Calculated properties

A (110)-oriented surface of ordered PdIn₀.₇₅Al₀.₂₅ (P4/mmm) (slab thickness = 6.6 Å) was studied in HSE12 (remark: doubtful: it includes the strain energy of another functional's geometry), where its surface energy equals 1.1 J m-2.